First-principles data

Formula	Space group	System	Functional	Remark	Result
Cs2Hg3Ge2S8	P-1	T = 300 K	r2SCAN+rVV10	-	lattice thermal conductivity along the a axis 0.53 W/m·K; lattice thermal conductivity along the b axis 0.42 W/m·K; κ_lat (c axis) 0.39 W/m·K
YCrIrO6	P-31c	at 600 K	r2SCAN+U	-	κph 3.8 W/m·K; phonon thermal conductivity of the isotopically pure crystal 3.8 W/m·K; lattice thermal conductivity at a grain size of 100 nm 3.0 W/m·K; phonon thermal diffusivity 1.2 mm²/s; volumetric specific heat at constant volume 3.18 MJ/(m³ K); heat-capacity-weighted anharmonic linewidth (% of frequency) 2.6
AlSiSe	R-3m	T = 300 K	r2SCAN+rVV10	-	κph 27 W/m·K; phonon thermal conductivity of the isotopically pure crystal 30 W/m·K; lattice thermal conductivity at a grain size of 100 nm 12 W/m·K; phonon thermal diffusivity 18 mm²/s; volumetric specific heat at constant volume 1.52 MJ/(m³ K); heat-capacity-weighted anharmonic linewidth (% of frequency) 0.45
dysprosium orthochromite (DyCrO3)	Pnma	T = 600 K	r2SCAN+U	-	lattice thermal conductivity along the a axis 4.7 W/m·K; lattice thermal conductivity along the b axis 4.3 W/m·K; κ_lat (c axis) 4.4 W/m·K
GaAl(BO3)2	R-3	T = 600 K	DFT (r2SCAN)	-	κph 9.8 W/m·K; phonon thermal conductivity of the isotopically pure crystal 10 W/m·K; lattice thermal conductivity at a grain size of 100 nm 7.6 W/m·K; phonon thermal diffusivity 2.4 mm²/s; volumetric specific heat at constant volume 4.17 MJ/(m³ K); heat-capacity-weighted anharmonic linewidth (% of frequency) 1.9
pyrite-type magnesium ditelluride	-	T = 600 K	r2SCAN+rVV10	-	κph 1.9 W/m·K; phonon thermal conductivity of the isotopically pure crystal 2.0 W/m·K; lattice thermal conductivity at a grain size of 100 nm 1.6 W/m·K; phonon thermal diffusivity 1.4 mm²/s; volumetric specific heat at constant volume 1.41 MJ/(m³ K); heat-capacity-weighted anharmonic linewidth (% of frequency) 4.7
TaRh2	Pnma	T = 300 K	DFT (r2SCAN)	metallic, and in good metals electrons carry most of the heat; the lattice part leaves out scattering by electrons, so may be too high	κph 3.9 W/m·K; phonon thermal conductivity of the isotopically pure crystal 3.9 W/m·K; lattice thermal conductivity at a grain size of 100 nm 3.2 W/m·K; phonon thermal diffusivity 1.5 mm²/s; volumetric specific heat at constant volume 2.62 MJ/(m³ K); heat-capacity-weighted anharmonic linewidth (% of frequency) 1.3
Y3RuO7	Amm2	T = 300 K	DFT (r2SCAN)	-	lattice thermal conductivity along the a axis 3.2 W/m·K; lattice thermal conductivity along the b axis 2.0 W/m·K; κ_lat (c axis) 1.8 W/m·K
zinc hexafluorostannate (ZnSnF6)	R-3	T = 300 K	DFT (r2SCAN)	-	κph 5.2 W/m·K; phonon thermal conductivity of the isotopically pure crystal 5.2 W/m·K; lattice thermal conductivity at a grain size of 100 nm 4.2 W/m·K; phonon thermal diffusivity 2.0 mm²/s; volumetric specific heat at constant volume 2.62 MJ/(m³ K); heat-capacity-weighted anharmonic linewidth (% of frequency) 3.2
NaTmS2	R-3m	T = 300 K	DFT (r2SCAN)	-	lattice thermal conductivity along the a axis 5.6 W/m·K; lattice thermal conductivity along the b axis 5.6 W/m·K; κ_lat (c axis) 2.3 W/m·K
Li5ReN4	Pmmn	T = 300 K	DFT (r2SCAN)	-	κph 8.4 W/m·K; phonon thermal conductivity of the isotopically pure crystal 8.5 W/m·K; lattice thermal conductivity at a grain size of 100 nm 5.0 W/m·K; phonon thermal diffusivity 3.1 mm²/s; volumetric specific heat at constant volume 2.70 MJ/(m³ K); heat-capacity-weighted anharmonic linewidth (% of frequency) 2.0
K5La4Si4O16F	I-4	T = 600 K	DFT (r2SCAN)	-	κph 1.2 W/m·K; phonon thermal conductivity of the isotopically pure crystal 1.2 W/m·K; lattice thermal conductivity at a grain size of 100 nm 1.1 W/m·K; phonon thermal diffusivity 0.46 mm²/s; volumetric specific heat at constant volume 2.62 MJ/(m³ K); heat-capacity-weighted anharmonic linewidth (% of frequency) 5.4